[r2SCAN+rVV10] triclinic CdO5SbTl3 (P-1): formation energy = -1.17 eV per atom
[r2SCAN] orthorhombic CaNi3ScSi4 (Cmcm): formation energy = -0.69 eV per atom
[r2SCAN] hexagonal As2BMn3Ru3 (P-62m): formation energy = -0.14 eV per atom
[r2SCAN+U] monoclinic FeO6P2 (C2/c): formation energy = -2.29 eV per atom
[r2SCAN+U] triclinic CuFeNa2O4 (P-1): formation energy = -1.46 eV per atom
[r2SCAN] tetragonal Cu2HfO4 (I41/a): formation energy = -2.02 eV per atom
[r2SCAN+rVV10] orthorhombic AuBiCa2 (Amm2): formation energy = -0.86 eV per atom
[r2SCAN] orthorhombic Bi9Mg12Pm (Immm): formation energy = -0.31 eV per atom